DFT results

formula, symmetry, system, functional, vacuum work function [eV]
Zr5Hg3, I4/mcm, (110) facet, r2SCAN, 3.92
Ti6IrZn, Pm-3, (211) facet, r2SCAN, 3.61
ScTeSe4, C2/m, (100) facet, rev-vdW-DF2, 6.09
CaCu2Si2, I4/mmm, (112) facet, r2SCAN, 4.28
HfMnFe4, F-43m, (100) facet, r2SCAN, 4.18
ScCu3, I4/mmm, (100) facet, r2SCAN, 3.72
CaNi2P2, I4/mmm, "(001) facet, NSP calculation", r2SCAN, 2.49
Hf2Ag, I4/mmm, (107) facet, r2SCAN, 3.87